DFT results

an interstitial O2 molecule in amorphous In-Ga-Zn oxide (In:Ga:Zn = 2:1:3), at a site beside a void where it rests at charge 0 as a triplet O2 molecule, with O bonded to Zn at 2.29 Å, and O bonded to In at 2.55 Å, Fermi level at the conduction band minimum, against O2 gas by DD-PBE0 (remark: a learned potential made the glass; not checked against measurements, and a related check on crystals missed; without dispersion; one site in one model; includes a lasting rearrangement of the glass) → E_form, charge state -2 -0.34 eV
wurtzite AlN with Lu on 4.17% of the cation sites, stress-free, one quasi-random Al46Lu2N48 cell, uniform polarization reversal through the layered hexagonal structure by r2SCAN+rVV10 → volume per cation site (TS) 20.04 Å3, c/a at the transition state 1.298, calculated bandgap energy (at the transition state) 3.69 eV